Simulation summary

Calculations on a Zn3Au4Ni(110) slab (P4/mmm) (4.4 Å thick layer) with HSE06 (remark: doubtful: it includes the strain energy of another functional's geometry) yield a surface energy of 0.9 J/m^2.
With r2SCAN+rVV10, we obtain for the (110) surface of CoNiZnGe (F-43m) (4.0 Å film) a surface energy of 1.6 J/m^2.
Calculations on a FeTlBr4(001) slab (Pnna) (15.2 Å thick layer) with HSE06 (remark: not the ground state) yield a surface energy of 0.0 J/m^2.
With r2SCAN+rVV10, we obtain for a Rh3MnSc2(100) slab (Cmmm) (8.7 Å thick layer) a surface energy of 2.2 J/m^2.